At the PBEsol level, PrFeSi (No. 129) shows an atomic volume of 17.5 Å³/atom.
At the PET-MAD-S 1.6 (machine-learned potential) level, Ga$_2$Al$_2$As$_3$Sb (No. 8) shows an atomic volume of 24.4 Å³/atom.
According to r2SCAN, Cs$_3$H$_2$F (No. 71) has an atomic volume of 30.2 Å³/atom.
At the PET-OMAD-S (machine-learned potential) level, CdZn$_2$S$_3$ (No. 160) shows an atomic volume of 21.0 Å³/atom.